Calculated properties

Rb2Tl2I5Br3 (space group P4mm); r2SCAN, of the electrons alone; refractive index 2.107